{"formula": "hexagonal YRu", "sg": "P6_3/mmc", "xc": "DFT (PBEsol)", "density of states within about 0.2 eV of the Fermi level [states/eV per atom]": 0.428, "mean Fermi velocity [10⁵ m/s]": 6.461}
{"formula": "tetragonal BaLa2SnO6", "sg": "P4/mmm", "xc": "TASK", "density of states within about 0.2 eV of the Fermi level [states/eV per atom]": 0.595}
{"formula": "CrB-type YGe", "xc": "DFT (PBEsol)", "density of states within about 0.2 eV of the Fermi level [states/eV per atom]": 0.491, "mean Fermi velocity [10⁵ m/s]": 4.634, "shear modulus (Hill average) [GPa]": 59.05, "Young's modulus (Hill average) [GPa]": 144.5, "Poisson's ratio (Hill average)": 0.223, "longitudinal speed of sound in a polycrystal [km/s]": 5.217}
{"formula": "La2Ni3ZnSb4", "sg": "P-4m2", "case": "+0.5% uniaxial strain along [110]", "xc": "r2SCAN meta-GGA", "remark": "doubtful: the average over energy may be far from the value at the Fermi level itself, and can even change the other way", "density of states within about 0.2 eV of the Fermi level [states/eV per atom]": 0.370}
{"formula": "tetragonal Ba2AgAu4Sb3", "sg": "P-4m2", "case": "uniaxially strained by +2.25% along [110]", "xc": "MVS", "density of states within about 0.2 eV of the Fermi level [states/eV per atom]": 0.258}
{"formula": "tetragonal TaRhNiZn", "sg": "I-4m2", "xc": "DFT (PBEsol)", "remark": "doubtful: the average over energy may be far from the value at the Fermi level itself, and can even change the other way", "density of states within about 0.2 eV of the Fermi level [states/eV per atom]": 0.554, "mean Fermi velocity [10⁵ m/s]": 1.705}
{"formula": "trigonal Ge2HgS2Te", "sg": "P-3m1", "case": "at a pressure of 1.5 GPa", "xc": "LDA (VWN)", "density of states within about 0.2 eV of the Fermi level [states/eV per atom]": 0.203}
{"formula": "La3GeN", "sg": "Pm-3m", "xc": "rMS-RPBEl", "density of states within about 0.2 eV of the Fermi level [states/eV per atom]": 0.618}
{"formula": "RbIr3O6", "sg": "C2/m", "xc": "r2SCAN meta-GGA", "density of states within about 0.2 eV of the Fermi level [states/eV per atom]": 0.717}
{"formula": "hexagonal Mg3Ni2PdGa3", "sg": "P-6", "case": "uniaxially strained by +1% along [11-20]", "xc": "DFT (PBEsol)", "density of states within about 0.2 eV of the Fermi level [states/eV per atom]": 0.446, "uniaxial stress, positive in tension [GPa]": 1.212}
{"formula": "trigonal Ti3CoPt2Si3", "sg": "P3m1", "xc": "DFT-LDA", "remark": "doubtful: the average over energy may be far from the value at the Fermi level itself, and can even change the other way", "density of states within about 0.2 eV of the Fermi level [states/eV per atom]": 0.557}
{"formula": "tetragonal LaNiSnGe2", "sg": "I4mm", "xc": "r2SCAN meta-GGA", "density of states within about 0.2 eV of the Fermi level [states/eV per atom]": 0.250}
{"formula": "cubic CoIn2", "sg": "Fm-3m", "xc": "HSE06 hybrid DFT", "remark": "doubtful: a missing or small moment may come from starting with too little spin, or none", "density of states within about 0.2 eV of the Fermi level [states/eV per atom]": 0.546, "mean Fermi velocity [10⁵ m/s]": 7.956, "shear modulus (Hill average) [GPa]": 45.27, "Young's modulus (Hill average) [GPa]": 117.3, "elastic constant C11 [GPa]": 166.8, "elastic constant C12 [GPa]": 60.07}
{"formula": "AlB2-type MoB2", "xc": "DFT (PBEsol)", "density of states within about 0.2 eV of the Fermi level [states/eV per atom]": 0.485, "mean Fermi velocity [10⁵ m/s]": 6.483, "shear modulus (Hill average) [GPa]": 167.0, "Young's modulus (Hill average) [GPa]": 426.8, "elastic constant C11 [GPa]": 610.5, "elastic constant C12 [GPa]": 141.0, "experimental value": "MoB2 (phase not stated): Young's modulus = 569 GPa"}
{"formula": "tetragonal PbSnZnTe3", "sg": "I4mm", "xc": "DFT-LDA", "density of states within about 0.2 eV of the Fermi level [states/eV per atom]": 0.201}
{"formula": "Cd2LaPt", "sg": "Cmcm", "xc": "AM05", "density of states within about 0.2 eV of the Fermi level [states/eV per atom]": 0.430}
{"formula": "trigonal Cs2UI6", "sg": "P-3m1", "xc": "DFT (PBEsol)", "remark": "doubtful", "density of states within about 0.2 eV of the Fermi level [states/eV per atom]": 1.192, "spin polarisation near the Fermi level [%]": 100}
{"formula": "Hf6NO", "sg": "R-3", "case": "at 1.5 GPa", "xc": "TM", "density of states within about 0.2 eV of the Fermi level [states/eV per atom]": 0.459}
{"formula": "MoCu3Se4", "sg": "P-43m", "xc": "PBEsol+SOC", "density of states within about 0.2 eV of the Fermi level [states/eV per atom]": 0.854}
{"formula": "rhombohedral Ga4AsBi3", "sg": "R3m", "xc": "MS0", "density of states within about 0.2 eV of the Fermi level [states/eV per atom]": 0.104}
{"formula": "rhombohedral Mg3VIr4", "sg": "R-3m", "xc": "DFT-LDA", "density of states within about 0.2 eV of the Fermi level [states/eV per atom]": 0.398}
{"formula": "tetragonal NpPt2Ge2", "sg": "I4/mmm", "xc": "rVV10", "remark": "not the ground state; doubtful: it relaxed to a cell whose proportions differ from the given one's by over 8%", "density of states within about 0.2 eV of the Fermi level [states/eV per atom]": 1.274, "spin polarisation near the Fermi level [%]": 38.58, "largest spin moment on one atom [μB]": 3.823}
{"formula": "Ti4RuPd", "sg": "P4/mmm", "xc": "DFT (PBEsol)", "density of states within about 0.2 eV of the Fermi level [states/eV per atom]": 0.673}
{"formula": "tetragonal Ir8Ni", "sg": "I4/mmm", "case": "uniaxially strained by +1.5% along [100]", "xc": "mTASK", "density of states within about 0.2 eV of the Fermi level [states/eV per atom]": 1.020}
{"formula": "tetragonal Mn2CuSnS4", "sg": "I-42m", "xc": "DFT (PBEsol)", "density of states within about 0.2 eV of the Fermi level [states/eV per atom]": 0.497, "largest spin moment on one atom [μB]": 3.647}
{"formula": "YSe", "sg": "Fm-3m", "case": "on the lattice of YS", "xc": "r2SCAN meta-GGA", "density of states within about 0.2 eV of the Fermi level [states/eV per atom]": 0.415, "mean Fermi velocity [10⁵ m/s]": 9.825, "shear modulus (Hill average) [GPa]": 51.86, "Young's modulus (Hill average) [GPa]": 138.6, "elastic constant C11 [GPa]": 353.1, "elastic constant C12 [GPa]": 35.01}
{"formula": "6R-TaSe2", "sg": "R3m", "xc": "vdW-DF3-opt2", "density of states within about 0.2 eV of the Fermi level [states/eV per atom]": 0.637}
{"formula": "tetragonal BaSr2Ca3", "sg": "P4/mmm", "case": "(100) in-plane biaxial strain of +2%", "xc": "HSE06 hybrid DFT", "density of states within about 0.2 eV of the Fermi level [states/eV per atom]": 1.216, "energy relative to the unstrained cell [meV/atom]": 0.611, "mean in-plane stress, positive in tension [GPa]": 0.006}
{"formula": "orthorhombic LuFeGe2", "sg": "Cmcm", "case": "(001) in-plane biaxial strain of -3%", "xc": "HSE06 hybrid DFT", "remark": "doubtful: the k-mesh, or the interpolation on it, may be too coarse", "density of states within about 0.2 eV of the Fermi level [states/eV per atom]": 0.515}
{"formula": "rhombohedral Hf2ZrN2", "sg": "R3m", "case": "at a pressure of 10 GPa", "xc": "DFT (PBEsol)", "density of states within about 0.2 eV of the Fermi level [states/eV per atom]": 0.432}
{"formula": "orthorhombic Ta3NbW2Ag2", "sg": "Pmm2", "case": "at a pressure of 3 GPa", "xc": "DFT (PBEsol)", "density of states within about 0.2 eV of the Fermi level [states/eV per atom]": 0.821}
{"formula": "trigonal Sn3S4Te2", "sg": "P3m1", "xc": "rev-vdW-DF2", "density of states within about 0.2 eV of the Fermi level [states/eV per atom]": 0.357}